Simulation summary

crystal & case & functional & average dynamical charge of Cd, Born (transverse) [e] & average dynamical charge of Zr, Born (transverse) [e] & average dynamical charge of O, Born (transverse) [e] \\
\hline
Cd-doped polar orthorhombic ZrO2 (Pca2₁) with Cd on 3.12% of cation sites and charge-compensating vacancies on 1.56% of O sites & stress-free, one quasi-random Zr31CdO63 cell & r²SCAN+rVV10 & 2.50 & 5.35 & -2.67 \\